When N-doped Pca2₁ ZrO2 with N substituting on 3.12% of the anion sublattice and compensating O vacancies on 1.56% of O sites (stress-free, Zr32O61N2 cell, uniform polarization reversal with the polar and spacer layers swapping roles) is calculated with HSE06 on r2SCAN+rVV10 geometries, the theoretical band gap (at the transition state) is 4.38 eV. We ran HSE06 on r2SCAN+rVV10 geometries on polar orthorhombic (Pca21) HfO2 with Al on 6.25% of the cation sites and compensating vacancies on 1.56% of the O sites ((111) film at -1% biaxial strain, one quasi-random Hf30Al2O63 cell, lowest unconstrained path found for polarization reversal in 32 formula units) (remark: the saddle is unconfirmed) and found that its theoretical band gap (at the transition state) is 5.96 eV. When P21/c-phase ZrO2 with an uncompensated oxygen-vacancy concentration of 1.56% of oxygen sites (clamped to the polar phase's (001) plane at -2% biaxial strain, in its own lowest orientation, Zr32O63 cell) is calculated with DFT-r2SCAN (remark: not checked against measurements), the theoretical band gap (counting any defect levels) is 1.51 eV. We ran HSE06 on r2SCAN+rVV10 geometries on ZrO2:In (12.5 cat%) in the monoclinic P21/c phase with compensating V_O on 3.12% of sites (stress-free, one quasi-random Zr28In4O62 cell) (remark: not checked against measurements) and found that its theoretical band gap (counting any defect levels) is 5.05 eV. When In- and Ta-codoped o-ZrO2 (Pca2₁), In at 3.12% and Ta at 3.12% of the cation sublattice (stress-free, one quasi-random Zr30InTaO64 cell, uniform polarization reversal with oxygen crossing the cation planes, through Pbcm) is calculated with HSE06 on r2SCAN+rVV10 geometries, the theoretical band gap (at the transition state) is 5.30 eV. We ran DFT (LDA) on NaCl-type AlN with Sc substituting 16.7% of the cations (stress-free, one quasi-random Al40Sc8N48 cell) (remark: the same calculation in HSE06 missed its lab check) and found that its theoretical band gap (counting any defect levels) is 2.05 eV. When monoclinic (P21/c) Hf0.5Zr0.5O2 with Dy on 12.5% of the cation sites and compensating vacancies on 3.12% of the O sites (stress-free, one quasi-random Hf14Zr14Dy4O62 cell) is calculated with HSE06 on r2SCAN+rVV10 geometries (remark: not checked against measurements; 4f levels left out), the theoretical band gap (counting any defect levels) is 5.17 eV. We ran r2SCAN+rVV10 on a 180° domain wall of (010) orientation in ZrO2 in its polar orthorhombic Pca2_1 structure (with the tetragonal pattern kept and the polar layers in register, strained across the polar axis by 0% along a and +3% along b) (remark: not checked against measurements) and found that its theoretical band gap (of a single domain, on the supercell's k-mesh) is 4.31 eV, its theoretical band gap (with the walls, on the supercell's k-mesh) is 4.27 eV, its ΔE_v (relative to single domain) is 0.04 eV and its conduction-band edge shift relative to a single domain is 0.01 eV. We ran HSE06 on r2SCAN+rVV10 geometries on yttrium-doped wurtzite Al0.67Sc0.33N (16.7% of cation sites) ((0001) film at +3% biaxial strain, one quasi-random Al24Sc16Y8N48 cell) (remark: this method missed its lab check) and found that its theoretical band gap (counting any defect levels) is 3.08 eV. We ran DD-PBE0 on r2SCAN+rVV10 geometries on sodium metaniobate (NaNbO3) in Cc (remark: functionals give different space groups) and found that its theoretical band gap is 4.52 eV. Experiment gives NaNbO3 (Pbcm) a band gap of 3.4 eV (photoconductivity). When polar orthorhombic (Pca21) ZrO2 with Ce on 6.25% of the cation sites ((001) film at +1% biaxial strain, one quasi-random Zr30Ce2O64 cell, uniform polarization reversal through the tetragonal structure) is calculated with HSE06 on r2SCAN+rVV10 geometries, the theoretical band gap (at the transition state) is 4.13 eV. When a stack of WSe2, MoSe2 and WSe2 (bottom to top) in AbA BcB CbC stacking (sites lettered from the bottom, anions in capitals, strained to a common lattice) is calculated with HSE06 on r2SCAN+rVV10 geometries (remark: not checked against measurements), the theoretical band gap is 1.61 eV. We ran DFT-r2SCAN on monoclinic Hf0.5Zr0.5O2, space group P21/c, with La on 3.12% and Ta on 3.12% of cation sites (stress-free, one quasi-random Hf15Zr15LaTaO64 cell) (remark: not checked against measurements) and found that its theoretical band gap (counting any defect levels) is 4.08 eV. When Sc-doped t-HfO2 (P42/nmc) with 6.25% cation substitution, 1.56% charge-compensating and 3.12% uncompensated O vacancies per O site (stress-free, one quasi-random Hf30Sc2O61 cell) is calculated with DFT-HSE06 (remark: not checked against measurements; the tetragonal cell is distorted, and is tetragonal only on average), the theoretical band gap (counting any defect levels) is 2.12 eV. When Hf0.5Zr0.5O2:Bi (18.8 cat%) in the monoclinic P21/c phase with compensating V_O on 4.69% of sites (stress-free, one quasi-random Hf13Zr13Bi6O61 cell) is calculated with DFT-r2SCAN (remark: not checked against measurements), the theoretical band gap (counting any defect levels) is 2.83 eV. We ran r2SCAN+rVV10 on wurtzite GaN with B on 12.5% of the cation sites (stress-free, one quasi-random Ga42B6N48 cell) (remark: the same calculation in HSE06 missed its lab check) and found that its theoretical band gap (counting any defect levels) is 2.69 eV. We ran DFT-r2SCAN on the polar Pca2₁ phase of HfO2 with 12.5 cat.% Dy and compensating vacancies on 3.12% of O sites (stress-free, one quasi-random Hf28Dy4O62 cell) (remark: not checked against measurements; 4f levels left out) and found that its theoretical band gap (counting any defect levels) is 4.31 eV. When wurtzite Al0.75Sc0.25N with Hf on 18.8% of the cation sites and compensating vacancies on 6.25% of the cation sites (stress-free, one quasi-random Al24Sc12Hf9N48 cell) is calculated with DFT-r2SCAN (remark: the same calculation in HSE06 missed its lab check), the theoretical band gap (counting any defect levels) is 2.27 eV. We ran DFT-r2SCAN on the polar Pca2₁ phase of Hf0.5Zr0.5O2 with 6.25 cat.% Ca and compensating vacancies on 3.12% of O sites ((111) film at +2% biaxial strain, one quasi-random Hf15Zr15Ca2O62 cell) (remark: not checked against measurements) and found that its theoretical band gap (counting any defect levels) is 4.05 eV. We ran r2SCAN+rVV10 on cation-anion co-doped HfO2 (Al on 12.5% of metal sites, F on 6.25% of anion sites) in the antipolar orthorhombic Pbca phase (stress-free, one quasi-random Hf28Al4O60F4 cell) (remark: not checked against measurements) and found that its theoretical band gap (counting any defect levels) is 4.71 eV. We ran HSE06 on r2SCAN+rVV10 geometries on wurtzite-type GaN with zinc substituted on 16.7% and hafnium on 16.7% of the cation sites ((0001) film at +2% biaxial strain, one quasi-random Ga32Zn8Hf8N48 cell) (remark: this method missed its lab check) and found that its theoretical band gap (counting any defect levels) is 2.50 eV. We ran DFT-PBEsol on Hf0.5Zr0.5O2 + 3.12 at.% Gd + 3.12 at.% Ta (cation basis), orthorhombic Pbca, antipolar (stress-free, one quasi-random Hf15Zr15GdTaO64 cell) (remark: not checked against measurements; 4f levels left out) and found that its theoretical band gap (counting any defect levels) is 3.72 eV. We ran HSE06 on r2SCAN+rVV10 geometries on La- and Mo-codoped o-HfO2 (Pca2₁), La at 12.5% and Mo at 6.25% of the cation sublattice (stress-free, one quasi-random Hf26La4Mo2O64 cell, uniform polarization reversal with oxygen crossing the cation planes, through Pbcm) and found that its theoretical band gap (at the transition state) is 2.59 eV. We ran DFT-PBEsol on layered hexagonal (held flat) ZnO with uncompensated vacancies on 6.25% of the O sites (stress-free, Zn48O45 cell) (remark: the same calculation in HSE06 missed its lab check) and found that its theoretical band gap (counting any defect levels) is 1.42 eV. When B3 (zinc blende) Al0.67Sc0.33N substitutionally doped with 2.08 cation% Mg and 2.08 anion% O (stress-free, one quasi-random Al31Sc16MgN47O cell) is calculated with r2SCAN+rVV10 (remark: the same calculation in HSE06 missed its lab check), the theoretical band gap (counting any defect levels) is 3.17 eV. We ran HSE06 on r2SCAN+rVV10 geometries on wurtzite-type AlN with zinc substituted on 12.5% and hafnium on 12.5% of the cation sites (stress-free, one quasi-random Al36Zn6Hf6N48 cell, uniform polarization reversal through the layered hexagonal structure) and found that its theoretical band gap (at the transition state) is 2.47 eV. We ran DFT-PBEsol on scandium-doped wurtzite AlN (8.33% of cation sites) ((0001) film at -3% biaxial strain, one quasi-random Al44Sc4N48 cell) (remark: the same calculation in HSE06 missed its lab check) and found that its theoretical band gap (counting any defect levels) is 4.33 eV. When AlN:B (12.5 cat%), layered hexagonal structure with the layers fixed flat (stress-free, one quasi-random Al42B6N48 cell) is calculated with HSE06 on r2SCAN+rVV10 geometries (remark: this method missed its lab check), the theoretical band gap (counting any defect levels) is 4.44 eV. We ran HSE06 on r2SCAN+rVV10 geometries on antipolar orthorhombic (Pbca) Hf0.5Zr0.5O2 with Ce on 6.25% of the cation sites (clamped to the polar phase's (111) plane at 0% biaxial strain, in its own lowest orientation, one quasi-random Hf15Zr15Ce2O64 cell) (remark: not checked against measurements) and found that its theoretical band gap (counting any defect levels) is 4.12 eV. We ran HSE06 on r2SCAN+rVV10 geometries on polar orthorhombic (Pca21) HfO2 with Sr on 3.12% of the cation sites and compensating vacancies on 1.56% of the O sites ((001) film at 0% biaxial strain, one quasi-random Hf31SrO63 cell, uniform polarization reversal with the polar and spacer layers swapping roles) (remark: the band's highest image may be no saddle) and found that its theoretical band gap (at the transition state) is 5.62 eV. We ran r2SCAN+rVV10 on germanium oxide (GeO2) in I4_1/amd (remark: this method missed its lab check) and found that its theoretical band gap is 3.24 eV. In the lab, GeO2 (rutile, P42/mnm) shows a band gap of 4.6 eV. When the (11-20) 180° domain wall in wurtzite SiC (the armchair inversion boundary) is calculated with HSE06 on r2SCAN+rVV10 geometries (remark: not checked against measurements; small changes of the gap are unreliable), the theoretical band gap (of a single domain, on the supercell's k-mesh) is 3.15 eV, the theoretical band gap (with the walls, on the supercell's k-mesh) is 3.25 eV, the ΔE_v (relative to single domain) is 0.02 eV and the conduction-band edge shift relative to a single domain is 0.11 eV.